Simulation summary

With DFT (r2SCAN), we obtain for BaIr4As12 (space group Im-3) a volume per atom of 19 Å3/atom.